We ran HSE06 on BSi2P in I-42d (at 6 GPa) and found that its relative volume variation is -4.207 %. When Sr₂BiSbO₆ in No. 148 (external pressure of 4 GPa) is calculated with r2SCAN, the relative volume variation is -2.836 %. When MgHg₄STe₄ in No. 119 (external pressure of 4.5 GPa) is calculated with r2SCAN, the relative volume variation is -8.322 %. When SrBi₂ZrO₆ in No. 146 (external pressure of 8 GPa) is calculated with r2SCAN, the relative volume variation is -8.746 %. When Hf₂RhCu₃ in No. 99 (external pressure of 4 GPa) is calculated with r2SCAN, the relative volume variation is -2.362 %. We ran r2SCAN on Zn₅Cu₄ in No. 139 (external pressure of 12 GPa) and found that its relative volume variation is -7.475 %. We ran r2SCAN on Mg₅CdPt₄Au₂ in No. 139 (external pressure of 5 GPa) and found that its relative volume variation is -3.702 %. When Ga₇As₄Sb₃ in No. 160 (external pressure of 8 GPa) is calculated with r2SCAN, the relative volume variation is -9.770 %. We ran HSE06+D3 on BBr₃ in No. 176 (external pressure of 2 GPa) and found that its relative volume variation is -21.76 %. We ran r2SCAN on CaGa3Al in I4mm (at 8 GPa) and found that its relative volume variation is -10.04 %. When TiSi₂C₃ in No. 156 (external pressure of 20 GPa) is calculated with r2SCAN, the relative volume variation is -8.079 %. We ran r2SCAN on La₄Mg₃Ga in No. 166 (external pressure of 1 GPa) and found that its relative volume variation is -2.522 %. When MgZnO2 in I41/amd (at 7.5 GPa) is calculated with r2SCAN, the relative volume variation is -3.765 %. When 1T-PdSe2 in P-3m1 (at 2 GPa) is calculated with r²SCAN+D3(BJ), the relative volume variation is -2.938 %. When Ge₄SF₆ in No. 146 (external pressure of 6 GPa) is calculated with r²SCAN+D3(BJ), the relative volume variation is -18.77 %. We ran r2SCAN on Na₄Be₄AsP₃ in No. 107 (external pressure of 9 GPa) and found that its relative volume variation is -11.89 %. When Zr₂SnS₅Se in No. 156 (external pressure of 1 GPa) is calculated with r²SCAN+D3(BJ), the relative volume variation is -2.994 %. When MgZn₄SSe₄ in No. 160 (external pressure of 4.5 GPa) is calculated with r2SCAN, the relative volume variation is -6.017 %. We ran r2SCAN on FeCu₄S₄ in No. 121 (external pressure of 4.5 GPa) and found that its relative volume variation is -4.579 %. We ran HSE06 on ScInAl₂O₆ in No. 164 (external pressure of 4 GPa) and found that its relative volume variation is -1.806 %. We ran r2SCAN on Li2InGaSe4 in I-4 (at 4.5 GPa) and found that its relative volume variation is -9.395 %. We ran r²SCAN+D3(BJ) on Ga4Te3Se in P3m1 (at 6 GPa) and found that its relative volume variation is -13.14 %. We ran HSE06 on chalcopyrite ZnSnN₂ (external pressure of 5 GPa) and found that its relative volume variation is -3.024 %. When 2H-SnS2 in P-3m1 (at 4.5 GPa) is calculated with r²SCAN+D3(BJ), the relative volume variation is -9.868 %.